Computed values

the gas-phase reaction SiCl3(CH2CH2CH3) + cyclo[NHSiH2NHSiH2] → SiCl2(CH2CH2CH3)(NHSiH2NHSiH2Cl), second reactant: a molecular model of a silazane ring of two Si; surface modeled: silicon nitride; transition-state theory with Eckart tunneling on r²SCAN-D4//ωB97X-D3(BJ) (remark: not checked against measurements; a structure keeps a stray imaginary mode; part of the path wasn't followed, so the barrier may be higher); log10 of the rate constant in cm³ molecule⁻¹ s⁻¹ (100 °C, high-pressure limit) -21.2; log10 of the rate constant in cm³ molecule⁻¹ s⁻¹ (200 °C, high-pressure limit) -20.1; log10 of the rate constant in cm³ molecule⁻¹ s⁻¹ (300 °C, high-pressure limit) -19.4; log10 of the rate constant in cm³ molecule⁻¹ s⁻¹ (400 °C, high-pressure limit) -18.9
gas-phase reaction MoOF4 + Si(CH3)(OSiH3)3 → MoO(CH3)F3 + SiF(OSiH3)3, second reactant: a molecular model of a methyl; surface modeled: a low-k organosilicate; transition-state theory with Eckart tunneling on r²SCAN-D4//ωB97X-D3(BJ) (ωB97X-V for some structures) (remark: not checked against measurements; another of the model's groups binds in the highest saddle, which may lie too low); log10 of the rate constant in cm³ molecule⁻¹ s⁻¹ (100 °C, high-pressure limit) -37.2; log10 of the rate constant in cm³ molecule⁻¹ s⁻¹ (200 °C, high-pressure limit) -32.7; log10 of the rate constant in cm³ molecule⁻¹ s⁻¹ (300 °C, high-pressure limit) -29.7; log10 of the rate constant in cm³ molecule⁻¹ s⁻¹ (400 °C, high-pressure limit) -27.6